Within r²SCAN + T-matrix and Boltzmann transport, the point defect Ni_i in Al1 N1 (1 × 10^20 defects per cm^3, each with charge +2 and 2 unpaired electrons, no phonon scattering by free carriers) (remark: this method missed its lab check on dopants that give free carriers; the defect's scattering is probably a little low; leaves out scattering by the defect's spin or reorientation) is found to have a ⟨τ_ph-def⁻¹⟩ at 2 THz of 0.75 ns⁻¹, a ⟨τ_ph-def⁻¹⟩ at 3 THz of 4.9 ns⁻¹, a ⟨τ_ph-def⁻¹⟩ at 4 THz of 22 ns⁻¹, a ⟨τ_ph-def⁻¹⟩ at 6 THz of 180 ns⁻¹, a ⟨τ_ph-def⁻¹⟩ at 8 THz of 120 ns⁻¹ and a ⟨τ_ph-def⁻¹⟩ at 12 THz of 150 ns⁻¹.
The point defect As_i in Si (charge +1, defect conc. 1E20 cm-3, w/o free-carrier scattering) was studied in PBEsol (partly with r²SCAN force constants) + T-matrix and Boltzmann transport (remark: the same calculation in r2SCAN missed its lab check on dopants that give free carriers; from a small supercell, whose images affect the defect strongly), where its ⟨τ_ph-def⁻¹⟩ at 1 THz equals 0.61 ns⁻¹, its ⟨τ_ph-def⁻¹⟩ at 1.5 THz equals 4.6 ns⁻¹, its ⟨τ_ph-def⁻¹⟩ at 2 THz equals 34 ns⁻¹, its ⟨τ_ph-def⁻¹⟩ at 3 THz equals 220 ns⁻¹, its ⟨τ_ph-def⁻¹⟩ at 4 THz equals 140 ns⁻¹ and its ⟨τ_ph-def⁻¹⟩ at 6 THz equals 150 ns⁻¹.
Within PBEsol (partly with r²SCAN force constants) + T-matrix and Boltzmann transport, the point defect C_O in Mg1 O1 (charge -2, defect conc. 1E20 cm-3, w/o free-carrier scattering) (remark: the same calculation in r2SCAN missed its lab check on dopants that give free carriers; the defect's scattering is probably a little low) is found to have a ⟨τ_ph-def⁻¹⟩ at 2 THz of 0.15 ns⁻¹, a ⟨τ_ph-def⁻¹⟩ at 3 THz of 0.77 ns⁻¹, a ⟨τ_ph-def⁻¹⟩ at 4 THz of 3.8 ns⁻¹, a ⟨τ_ph-def⁻¹⟩ at 6 THz of 64 ns⁻¹, a ⟨τ_ph-def⁻¹⟩ at 8 THz of 160 ns⁻¹ and a ⟨τ_ph-def⁻¹⟩ at 12 THz of 180 ns⁻¹.
Within r²SCAN + T-matrix and Boltzmann transport, the point defect Ga_Ge in Ge (charge -1, defect conc. 1E20 cm-3, w/o free-carrier scattering) (remark: this method missed its lab check on dopants that give free carriers) is found to have a ⟨τ_ph-def⁻¹⟩ at 0.5 THz of 0.0029 ns⁻¹, a ⟨τ_ph-def⁻¹⟩ at 1 THz of 0.050 ns⁻¹, a ⟨τ_ph-def⁻¹⟩ at 1.5 THz of 0.34 ns⁻¹, a ⟨τ_ph-def⁻¹⟩ at 2 THz of 4.4 ns⁻¹, a ⟨τ_ph-def⁻¹⟩ at 3 THz of 7.0 ns⁻¹ and a ⟨τ_ph-def⁻¹⟩ at 4 THz of 1.9 ns⁻¹.